Computed values

Formula & Symmetry & System & Theory & Remark & Solution energy (without zero-point energy) [eV] & Solution energy (with zero-point energy from r2SCAN) [eV] \\
\hline
TiN & Fm-3m & F trapped at a vacancy of N, F next to 6 Ti and 12 N, including the vacancy's formation, F taken from HF with release of H2, removed N referred to the pure element & r2SCAN+rVV10 on rescaled r2SCAN geometries & not checked against measurements & 2.65 & 2.58 \\